compound, space group, system, theory, result, experimental value
Ge4SeTe3, Cm, -, HSE06 hybrid DFT, calculated energy band gap 0.82 eV, -
YRu3AlSn, P-6m2, -, optPBE-vdW, mean atomic volume 18.6 Å³/atom, -
Cs4NiO4, C2/m, -, r2SCAN meta-GGA, average distance from the Cs site to its first coordination shell 3.020 angstrom, -
Hg6S2SeTe3, P3m1, -, Stillinger-Weber (force field), minimum optical phonon frequency ω_min at the Γ point (imaginary modes negative) 20.17 cm-1, -
cubic perovskite GaLaO3, -, -, HSE06 hybrid DFT, calculated energy band gap 4.74 eV, "GaLaO3 (orthorhombic perovskite, Pnma): band gap = 4.4 eV"
Co2Fe3MnPd2, Amm2, at 15 gigapascals, PBEsol+DMFT, largest lasting magnetic moment of any d shell in the paramagnetic regime 2.301 μB; largest unscreened (instantaneous) d-shell local moment 2.901 μB, -
Ag3Al3Co2, P4/mmm, at 2.5 gigapascals, SCAN+rVV10, net magnetic moment μ 0.27 Bohr magnetons per atom, -
SnWSe4, P2/m, -, rVV10, minimum optical phonon frequency ω_min at the Γ point (imaginary modes negative) -50.22 cm-1, -